Simulation summary

[r2SCAN+rVV10] Ge₇IrTe₁₆ [#82]: net moment = 0.00 μB/atom